Simulation summary

Crystal	Symmetry	System	Functional	Remark	Result	expt.
V2O5	I41	-	r²SCAN+U	-	crystal density 1.85 g cm⁻³; energy relative to the most stable decomposition products 58 meV per atom	V2O5 (shcherbinaite, Pmmn): density = 3.36 g/cm³ (synthetic)
Ag2Pb3Se4 (silver lead selenide)	R-3m	-	r²SCAN+rVV10	-	bulk modulus B0 59 GPa	-
KHSO4	P41	start: r²SCAN	GW (G0W0 from r²SCAN)	-	calculated band gap 9.4 eV	-
ThMnC	P42/mmc	-	r²SCAN	-	crystal density 9.13 g cm⁻³; cohesive energy 5.91 eV atom⁻¹; electronic DOS g(EF) 0.429 per eV per atom	-
SrBi2O6	P63/mcm	-	r²SCAN	-	total magnetic moment per atom 0.0 μB per atom	-
SrGe2	P6/mmm	-	r²SCAN	-	total magnetic moment per atom 0.0 μB per atom	-
BaGa2SiS6	P1	-	GGA-PBE	-	volume per atom 24 Å³ per atom	-
K2HgBr4 (potassium tetrabromomercurate)	P21	-	r²SCAN+rVV10	-	shear modulus 6 GPa; Young's modulus of elasticity 16 GPa	-
Co2 O6 Sb1	P-31m	-	r²SCAN+U	-	volume per atom 9 Å³ per atom	-
Hf9Os3PtSi (hafnium osmium platinum silicide)	P63/mmc	-	r²SCAN	-	E_form -0.6 eV atom⁻¹	-
Hg2HfF8 (mercury hafnium fluoride)	I-42m	-	HSE06, on r²SCAN's cells	-	HSE06 band gap pressure coefficient 20 meV per GPa; derivative of the HSE06 energy gap with respect to ln V -2.00 eV	-
Fe2O3 (ferric oxide)	Imma	-	r²SCAN+U	-	E_form -1.7 eV atom⁻¹	Fe2O3 (trigonal, R-3c): formation enthalpy = -824 kJ/mol, or -1.71 eV/atom
Mg2CdSb2 (magnesium cadmium antimonide)	P3m1	-	r²SCAN+rVV10	-	shear modulus 20 GPa; Young's modulus of elasticity 53 GPa	-
H1 N1 Zr1	F-43m	-	r²SCAN+rVV10	-	E_form -1.3 eV atom⁻¹	-
Br2 Cl2 O3 S2	P-1	-	r²SCAN+D4	-	calculated band gap 2.8 eV	-
Zr3MoO8 (zirconium molybdenum oxide)	I-42m	ISPIN = 1	r²SCAN	-	E_form -3.2 eV atom⁻¹	-
CaLaH5 (calcium lanthanum hydride)	P4/mmm	-	DD-r²SCANH with spin-orbit coupling	-	calculated band gap 2.0 eV	-
V-Ir compound VIr2	Pnma	-	r²SCAN	-	volume per atom 14 Å³ per atom	-
RbAuBr3 (rubidium gold bromide)	C2/m	-	HSE	-	calculated minimum direct band gap 0.87 eV	-
pyrochlore Lu2V2O7	Fd-3m	-	r²SCAN+U+rVV10	-	volume per atom 11 Å³ per atom	-
Ti2Ta6O11 (titanium tantalum oxide)	P-3m1	-	GGA-PBE	-	E_form -2.4 eV atom⁻¹	-
Lu2O3 (lutetium oxide)	Pnma	-	r²SCAN+rVV10	-	E_form -3.8 eV atom⁻¹	Lu2O3 (Ia-3): formation enthalpy = -452.8 kcal/mol (298 K, combustion calorimetry)
Cl4 Cs2 O2 Os1	C2/m	-	GGA-PBE	-	crystal density 3.74 g cm⁻³; energy relative to the most stable decomposition products 11 meV per atom; cohesive energy 3.78 eV atom⁻¹	-
Rb2VF6 (rubidium vanadium fluoride)	C2/m	-	r²SCAN+U	the magnetic order is undecided	total magnetic moment per atom 0.1 μB per atom	-